First-principles data

SrBi2S4 (space group Pnma, orthorhombic) by r2SCAN shifted to the HSE06 gap + SOC => calculated onset energy in excess of the band gap Eg 0.11 eV, direct optical absorption onset E_onset at 10 μm⁻¹ 1.97 eV, direct optical absorption coefficient α at λ = 589 nm 16 per μm, ideal solar conversion efficiency of a 0.5 micron thick PV cell without phonon-assisted absorption 29.6 %
BaEu2V2O8 (space group R-3m) by r2SCAN shifted to the HSE06 gap => calculated onset energy in excess of the band gap Eg 0.05 eV, direct optical absorption onset E_onset at 10 μm⁻¹ 1.99 eV, direct optical absorption coefficient α at λ = 589 nm 26 per μm, ideal solar conversion efficiency of a 0.5 micron thick PV cell without phonon-assisted absorption 21.8 %
OsBr5 (space group P-1, triclinic) by r2SCAN+rVV10 shifted to the HSE06 gap => calculated onset energy in excess of the band gap Eg 0.04 eV, direct optical absorption onset E_onset at 10 μm⁻¹ 1.56 eV, direct optical absorption coefficient α at λ = 589 nm 43 per μm, ideal solar conversion efficiency of a 0.5 micron thick PV cell without phonon-assisted absorption 32.3 %
Nb2Pd3S8 (space group Pbam, orthorhombic) by r2SCAN shifted to the HSE06 gap => calculated onset energy in excess of the band gap Eg 0.12 eV, direct optical absorption onset E_onset at 10 μm⁻¹ 1.70 eV, direct optical absorption coefficient α at λ = 589 nm 28 per μm, ideal solar conversion efficiency of a 0.5 micron thick PV cell without phonon-assisted absorption 29.4 %